Computed values

- α-cristobalite SiO₂(101) with 4.9 single Si-OH groups per nm², etch step (*O)SiF3 + HF(g) + H2O(g) → *OH + H2O(g) + SiF4(g) (HF breaking the last Si-O back bond, with H2O as the proton's relay; once the site has reacted with 2 HF), 1.63 nm² slab cell: transition-state theory on ωB97M-V//r2SCAN+rVV10 (remark: r2SCAN+rVV10 missed its lab check on barriers; the products lie above the transition state) log10 of the rate constant of crossing the barrier in s⁻¹ (from an intermediate, 25 °C) -1.3, log10 of the rate constant of crossing the barrier in s⁻¹ (from an intermediate, 250 °C) 4.7, log10 of the rate constant of crossing the barrier in s⁻¹ (from an intermediate, 600 °C) 7.9